DFT results

crystal  symmetry  method  volume per atom [Å³ per atom]
ScInN$_2$  R$\bar{3}$m, no. 166  GGA-PBE  12.3